CuAlW5Ti (Pmm2) / HSE12s / cell volume per atom 15.0 Å³ per atom
TlO3Br (R3m) / MACE-MPA-0 (machine-learned potential) (remark: doubtful: it relaxed to a cell whose proportions differ from the given one's by over 8%) / cell volume per atom 20.3 Å³ per atom
AlPt2Mg (I4/mmm) / r2SCAN meta-GGA / cell volume per atom 14.8 Å³ per atom
chalcopyrite CdSiP2 / r2SCAN meta-GGA / cell volume per atom 21.2 Å³ per atom